Computed values

crystal; case; functional; remark; result
RuCl2(CO)3* + AlH2* → RuCl(CO)3* + AlH2Cl* on RuAl(100) (Al termination); -; rev-vdW-DF2; this method puts whole depositions too far uphill; reaction energy (each species adsorbed separately) -0.97 eV
ligand dissociation step Al(N(CH3)2)(C2H5)2_ads → Al(C2H5)2_ads + N(CH3)2_ads on the Al-terminated Al3Ti(110) slab; -; r2SCAN+rVV10//rev-vdW-DF2; this method puts whole depositions too far uphill; reaction energy (each species adsorbed separately) 0.03 eV
reaction CoCp2* + H* → Co(Cp)* + CpH* on Co/Si-terminated CoSi(100); -; optB88-vdW//rev-vdW-DF2; this method puts whole depositions too far uphill; reaction energy (each species adsorbed separately) -1.97 eV
Si(100)-2×1:H, with a single H on every dimer atom; "reaction SiH3Me → SiH2Me* + H* (opening one of the surface's Si-Si bonds; SiH3Me = methylsilane), A = 1.18 nm² per cell"; ωB97M-V//r2SCAN+rVV10; not checked against measurements; reaction energy (from the separated reactants to the adsorbed products) -0.32 eV